trigonal Nb3CrAl2C2 in P3m1, No. 156
functional: DFT (LDA)
remark: doubtful: it includes the strain energy of another functional's geometry
ΔH_f: -0.46 eV atom⁻¹

orthorhombic Pt2NiAl3 in Ibam, No. 72
functional: LAK
ΔH_f: -0.69 eV atom⁻¹

monoclinic PdPtOCl2 in C2/c, No. 15
functional: TM
remark: doubtful: it includes the strain energy of another functional's geometry
ΔH_f: -0.39 eV atom⁻¹

rhombohedral PtNi3O6 in R3, No. 146
functional: MS1
remark: not the ground state; doubtful: it includes the strain energy of another functional's geometry
ΔH_f: -0.94 eV atom⁻¹